| compound | system | functional | remark | result |
|---|---|---|---|---|
| clean (100)-oriented TiN surface | C atom (in C12H29N3Ta; bonded to 3 H and C; one of 7 alike) of the adsorbed product of the step Ta(NtBu)(NEt2)3 → Ta(NtBu)(NEt2)2* + NEt2*, surface concentration Γ = 0.86 nm⁻² | r2SCAN on r2SCAN+rVV10 geometries | the product may have lower forms; the hole is probably overscreened in this small cell | Bader charge of C with the core hole (hole charge included) -1.10 e; core-hole-induced increase in the adsorbate's Bader electron count (overestimates CT) 0.59 |
| amorphous In-Ga-Zn-O (In:Ga:Zn = 3:2:1) | Ga atom (bonded to 4 O; to 5 O without the defect; 3.85 Å from the defect) at interstitial H (charge -1; as H on metal; nearest metals Ga at 1.6 Å, In at 2.3 Å, Zn at 2.7 Å, In at 2.8 Å and In at 3.3 Å) | DFT (r2SCAN) | not checked against measurements; a learned potential made the glass; usually not the lowest form at this charge; without the cell's charged background, about 0.2 eV higher per unit of positive charge; with the core hole its sign may differ | initial-state Ga 1s core-level binding energy shift relative to the Ga average in the defect-free film -0.12 eV; initial-state Ga 1s core-level binding energy shift relative to the same atom in the defect-free structure -0.01 eV |